Task: estimate the r2SCAN+rVV10 result for Pb₂Cd₂P₃Sb (C2).
Answer: D(E) averaged from about 0.2 eV below to about 0.2 eV above EF 0.023 states/eV per atom

Q: What does HSE give for SnCu₄In (F-43m)?
A: The D(E) averaged from about 0.2 eV below to about 0.2 eV above EF is 0.196 states/eV per atom.

Q: What does r²SCAN give for Sr2Zn2In2GaSn3 (C2)?
A: The mean radius of the first coordination shell around the tin site is 3.021 Å.

Task: estimate the GGA-PBEsol result for PdBa₂Se (R-3m) (remark: doubtful).
Answer: average high-frequency dielectric constant 9.353, mean κ_lat (T = 300 K) 2.865 W/m-K, κ_lat ⊥ c at room temperature 2.708 W/m-K, c-axis lattice thermal conductivity at room temperature 3.179 W/m-K, isotopically pure lattice thermal conductivity κ_pure at room temperature, averaged over x, y and z 2.913 W/m-K and directionally averaged long-wavelength refractive index 3.058